{"compound": "orthorhombic InSbS₃", "space_group": "Pnma", "system": "start: r²SCAN, carriers: electrons", "method": "G0W0 from r²SCAN, with spin-orbit coupling where it matters, averaged at 300 K, over all directions", "mean effective mass of conduction electrons from one-shot GW [m₀]": 0.47}
{"compound": "monoclinic Na₂BiNbO₆", "space_group": "P2₁/c", "system": "start: r²SCAN, carriers: electrons", "method": "G0W0 from r²SCAN, with spin-orbit coupling where it matters, averaged at 300 K, over all directions", "mean effective mass of conduction electrons from one-shot GW [m₀]": 0.40}
{"compound": "rhombohedral MgZn₃GaAsSe₄", "space_group": "R3m", "system": "start: r²SCAN, carriers: electrons", "method": "G0W0 from r²SCAN, with spin-orbit coupling where it matters, averaged at 300 K, over all directions", "mean effective mass of conduction electrons from one-shot GW [m₀]": 0.13}
{"compound": "rhombohedral Cs₂Pd₃PtSe₆", "space_group": "R3̄m", "system": "start: r²SCAN, carriers: electrons", "method": "G0W0 from r²SCAN, with spin-orbit coupling where it matters, averaged at 300 K, over all directions", "mean effective mass of conduction electrons from one-shot GW [m₀]": 0.78}
{"compound": "hexagonal NaNbS₂", "space_group": "P6₃/mmc", "method": "G0W0 from r²SCAN, with spin-orbit coupling where it matters, averaged at 300 K, over all directions", "mean effective mass of conduction electrons from one-shot GW [m₀]": 0.67}
{"compound": "monoclinic ZnPdO₃", "space_group": "C2/m", "method": "G0W0 from r²SCAN, with spin-orbit coupling where it matters, averaged at 300 K, over all directions", "mean effective mass of conduction electrons from one-shot GW [m₀]": 1.55}
{"compound": "cubic K₂BiNbO₆", "space_group": "Fm3̄m", "method": "G0W0 from r²SCAN, with spin-orbit coupling where it matters, averaged at 300 K, over all directions", "mean effective mass of conduction electrons from one-shot GW [m₀]": 0.27}
{"compound": "rhombohedral Cs₂PbCdBr₃Cl₃", "space_group": "R3", "system": "start: r²SCAN, carriers: both", "method": "G0W0 from r²SCAN, with spin-orbit coupling where it matters, averaged at 300 K, over all directions", "mean effective mass of conduction electrons from one-shot GW [m₀]": 0.41, "⟨m_h*⟩ (G₀W₀) [m₀]": 0.61}
{"compound": "TlBa2NbO6", "space_group": "R-3", "method": "G0W0 from r²SCAN, with spin-orbit coupling where it matters, averaged at 300 K, over all directions", "mean effective mass of conduction electrons from one-shot GW [m₀]": 0.35}
{"compound": "cubic PdGeS", "space_group": "P2₁3", "system": "start: r²SCAN, carriers: electrons", "method": "G0W0 from r²SCAN, with spin-orbit coupling where it matters, averaged at 300 K, over all directions", "mean effective mass of conduction electrons from one-shot GW [m₀]": 1.66}
{"compound": "cubic Ba₂PbTiO₆", "space_group": "Fm3̄m", "system": "start: r²SCAN, carriers: electrons", "method": "G0W0 from r²SCAN, with spin-orbit coupling where it matters, averaged at 300 K, over all directions", "mean effective mass of conduction electrons from one-shot GW [m₀]": 0.39}
{"compound": "Na4CdP2", "space_group": "P21/m", "method": "G0W0 from r²SCAN, with spin-orbit coupling where it matters, averaged at 300 K, over all directions", "mean effective mass of conduction electrons from one-shot GW [m₀]": 0.15}
{"compound": "triclinic RuW₂Te₄", "space_group": "P1̄", "system": "start: r²SCAN, carriers: electrons", "method": "G0W0 from r²SCAN, with spin-orbit coupling where it matters, averaged at 300 K, over all directions", "mean effective mass of conduction electrons from one-shot GW [m₀]": 0.87}
{"compound": "spinel MgSc₂S₄", "method": "G0W0 from r²SCAN, with spin-orbit coupling where it matters, averaged at 300 K, over all directions", "mean effective mass of conduction electrons from one-shot GW [m₀]": 0.57}
{"compound": "tetragonal HgZnTe₂", "space_group": "I4̄2d", "system": "start: r²SCAN, carriers: electrons", "method": "G0W0 from r²SCAN, with spin-orbit coupling where it matters, averaged at 300 K, over all directions", "mean effective mass of conduction electrons from one-shot GW [m₀]": 0.07}
{"compound": "cubic PdSiS", "space_group": "P2₁3", "method": "G0W0 from r²SCAN, with spin-orbit coupling where it matters, averaged at 300 K, over all directions", "mean effective mass of conduction electrons from one-shot GW [m₀]": 1.53}
{"compound": "hexagonal LiBeP", "space_group": "P6₃mc", "system": "start: r²SCAN, carriers: both", "method": "G0W0 from r²SCAN, with spin-orbit coupling where it matters, averaged at 300 K, over all directions", "mean effective mass of conduction electrons from one-shot GW [m₀]": 0.42, "⟨m_h*⟩ (G₀W₀) [m₀]": 0.30}
{"compound": "YTa3O6", "space_group": "P-62m", "system": "start: r²SCAN, carriers: both", "method": "G0W0 from r²SCAN, with spin-orbit coupling where it matters, averaged at 300 K, over all directions", "mean effective mass of conduction electrons from one-shot GW [m₀]": 1.34, "⟨m_h*⟩ (G₀W₀) [m₀]": 0.75}
{"compound": "orthorhombic Bi₂TiO₅", "space_group": "Cmc2₁", "system": "start: r²SCAN, carriers: electrons", "method": "G0W0 from r²SCAN, with spin-orbit coupling where it matters, averaged at 300 K, over all directions", "mean effective mass of conduction electrons from one-shot GW [m₀]": 0.40}
{"compound": "rhombohedral ThHf₈Se₁₈", "space_group": "R3̄m", "system": "start: r²SCAN, carriers: electrons", "method": "G0W0 from r²SCAN, with spin-orbit coupling where it matters, averaged at 300 K, over all directions", "mean effective mass of conduction electrons from one-shot GW [m₀]": 0.61}
{"compound": "monoclinic TiSn₅O₁₂", "space_group": "Pc", "system": "start: r²SCAN, carriers: electrons", "method": "G0W0 from r²SCAN, with spin-orbit coupling where it matters, averaged at 300 K, over all directions", "mean effective mass of conduction electrons from one-shot GW [m₀]": 0.33}
{"compound": "NiZrS2", "space_group": "P3m1", "system": "start: HSE06, carriers: electrons", "method": "G0W0 from HSE06, with spin-orbit coupling where it matters, averaged at 300 K, over all directions", "mean effective mass of conduction electrons from one-shot GW [m₀]": 1.02}
{"compound": "cubic WTeI", "space_group": "F4̄3m", "system": "start: r²SCAN, carriers: electrons", "method": "G0W0 from r²SCAN, with spin-orbit coupling where it matters, averaged at 300 K, over all directions", "mean effective mass of conduction electrons from one-shot GW [m₀]": 1.46}
{"compound": "orthorhombic Sb₄TeS₅", "space_group": "Pmn2₁", "system": "start: r²SCAN, carriers: electrons", "method": "G0W0 from r²SCAN, with spin-orbit coupling where it matters, averaged at 300 K, over all directions", "mean effective mass of conduction electrons from one-shot GW [m₀]": 0.61}